| formula | space group | case | method | cell volume per atom [A^3/atom] |
|---|---|---|---|---|
| Sr₄ZrTi₃O₁₂ | Pmmm | (010) biaxial strain, ε = +0.5% | PBEsol | 12.5 |